DFT results

r2SCAN+D4 run on Cd2ZnS3 in Imm2, at 6 GPa finished: V/N = 21.3 Å³/atom